Computed values

Crystal, Space group, System, Method, Remark, Result
RuCo6Zn, P4/mmm, -, PBEsol, -, spin polarization near the Fermi level -24.71 %; largest local spin magnetic moment μ_spin 1.422 Bohr magnetons
Zr4Co7Ge6, Im-3m, "Zr-site Mn, doped with 12.5% manganese", r²SCAN+rVV10, -, spin polarization near the Fermi level 20.35 %; largest local spin magnetic moment μ_spin 3.981 Bohr magnetons
HoIn3, Pm-3m, "(111) facet, t_film = 5.3 Å", r2SCAN, -, spin polarization near the Fermi level -55.57 %; largest local spin magnetic moment μ_spin 3.579 Bohr magnetons
MnNiS4, C2/m, "ultrathin sheet, 2-layer slab", rVV10, doubtful, spin polarization near the Fermi level -29.88 %
Fe3Ni8, C2/m, -, HSE12s, "doubtful: the run may have ended in a false, metastable or unconverged electronic or spin state", spin polarization near the Fermi level -25.93 %; largest local spin magnetic moment μ_spin 3.561 Bohr magnetons
Fe4Pd4Ni, I4/mmm, "(001) facet, t_film = 7.2 Å", SOGGA, doubtful, spin polarization near the Fermi level -67.68 %
RbWCl6, R-3m, "W-site vanadium, sublattice concentration 1/4", HSE06, -, spin polarization near the Fermi level 99.83 %; total magnetic moment per cell 3 Bohr magnetons; largest local spin magnetic moment μ_spin 1.004 Bohr magnetons
Mg2Ru2Sn, -, "(100) film, about 10 Å thick (on the ordered crystal's own axes), with Zn for the outermost Mg", HISS, -, spin polarization near the Fermi level -3.68 %; largest local spin magnetic moment μ_spin 1.895 Bohr magnetons
Zr5RuCo4, P4/mmm, "(110) facet, t_film = 4.5 Å", r2SCAN, doubtful, spin polarization near the Fermi level -23.99 %
CrAu5, Cmmm, "Fe substituting for Cr, 1 in 4", r²SCAN+rVV10, doubtful, spin polarization near the Fermi level 13.75 %
NiI3, R-3, "ultrathin sheet, 2-layer slab", r²SCAN+D3(BJ), -, spin polarization near the Fermi level 87.98 %; largest local spin magnetic moment μ_spin 1.174 Bohr magnetons
Co2Al3, R-3m, "(10-11) facet, t_film = 4.7 Å", HSE12, doubtful, spin polarization near the Fermi level 95.94 %